Compound  Symmetry  Theory  Mean atomic volume [A^3/atom]
Hf₂TiSnC₄  No. 156  rSCAN  15.1
ordered Mg₀.₂Zn₀.₈S  No. 160  PET-OMAD-S+D3(BJ) (machine-learned potential)  19.3